Simulation summary

| Formula | System | Theory | Remark | Log10 of the uptake rate on TiN(100) over that on Al2O3 (250 °C) | Log10 of the uptake rate on TiN(100) over that on Al2O3 (400 °C) | Log10 of the uptake rate on TiN(100) over that on Al2O3 (550 °C) |
|---|---|---|---|---|---|---|
| uncovered TiN(100) compared with amorphous Al2O3 having an OH density of 7.2 nm⁻² | initial uptake of WOCl4 with no inhibitor, precursor pressure of 10 Pa | transition-state theory on rev-vdW-DF2//r2SCAN+rVV10 (no better than guessing on published processes) | this method missed its lab check on sticking probabilities; first steps on ideal surfaces, not a film's selectivity; one patch of a glass that a learned potential made; the slab has a lower form; this approach missed its lab check on selectivity; uptake on Al2O3 may be too high; uptake on TiN(100) may be too high | 0.0 | 0.0 | 0.0 |